* a-In-Zn-O (cation ratio In:Zn = 1:1), O atom (bonded to 2 In and 1 Zn; 2.67 Å from the defect) at an O vacancy (charge +2; the missing O was bonded to 2 In and 1 Zn; nearest metals In at 2.0 Å, In at 2.1 Å, Zn at 2.8 Å, Zn at 3.3 Å and Zn at 3.5 Å): HSE06 on r2SCAN geometries (remark: such values missed their lab check; a learned potential made the glass) NQCC C_Q for ¹⁷O 5.19 MHz
* gas-phase dissociative electron attachment e⁻ + InH3(SMe2) → InH2(SMe2) + H⁻: PBE0-D3(BJ)//ωB97X-D3(BJ) (remark: not checked against measurements) thermochemical threshold at 0 K 2.42 eV